DFT results

DD-r2SCAN predicts that N on O's site next to interstitial H in monoclinic HfO2 (space group P21/c) (on the O site with 3 Hf neighbours at a mean 2.08 Å, net spin 0 μB at charge +2 and 1 μB at charge +1) (remark: a lower electronic state was found; one charge is never the lowest (negative U); the host also self-traps holes; such values missed their lab check) has a vertical optical ionization energy, hole to the valence band, initial charge state +2 of 6.06 eV.